Within DFT (r2SCAN), Na2ErBiS4 (P2/m, monoclinic) is found to have a hole eff. mass (3° from a) of 0.33 m_0, an effective mass of holes in the b direction of 1.6 m_0 and a valence-band hole effective mass at an angle of 3° to the reciprocal axis c* of 2.0 m_0.